{"compound": "Cr(100)/1L ZrS2 junction", "method": "r²SCAN+rVV10", "remark": "the sheet didn't stay whole", "unrelaxed interfacial cleavage energy [J/m^2]": 4.048, "vertical separation dz at the interface [Å]": 1.479, "contact work function [eV]": 4.142, "E_vac(with sheet) − E_vac(without sheet) [eV]": 1.099}
{"compound": "monolayer MoS2 on CuZn(110)", "method": "r²SCAN+rVV10", "unrelaxed interfacial cleavage energy [J/m^2]": 0.660, "vertical separation dz at the interface [Å]": 2.475, "contact work function [eV]": 4.767, "E_vac(with sheet) − E_vac(without sheet) [eV]": -0.057}
{"compound": "monolayer MoSSe (S side down) on Ir(111)", "method": "r²SCAN+rVV10", "unrelaxed interfacial cleavage energy [J/m^2]": 1.359, "vertical separation dz at the interface [Å]": 2.315, "contact work function [eV]": 5.634, "E_vac(with sheet) − E_vac(without sheet) [eV]": -1.268}
{"compound": "CoSi2(111)/1L MoSi2N4 junction", "method": "r²SCAN+rVV10", "unrelaxed interfacial cleavage energy [J/m^2]": 0.328, "vertical separation dz at the interface [Å]": 3.358, "contact work function [eV]": 5.135, "E_vac(with sheet) − E_vac(without sheet) [eV]": -0.372}